compound & method & result \\
\hline
CH$_{3}$CCH* on Si-terminated t-MoSi$_{2}$(112) & rev-vdW-DF2 & shortest bond from adsorbate C to surface Si 1.85 Å; shortest bond from adsorbate C to surface Mo 2.41 Å; C-H bond length within the adsorbate 1.10 Å; longest C-C bond length within the adsorbate 1.51 Å \\
CH3CH2CH2CH2 adsorbed on Si-terminated C49-TiSi2(021) (axes a < c < b) & rev-vdW-DF2 & shortest bond from adsorbate C to surface Si 1.93 Å; shortest bond from adsorbate H to surface Ti 2.10 Å; longest C-C bond length within the adsorbate 1.54 Å \\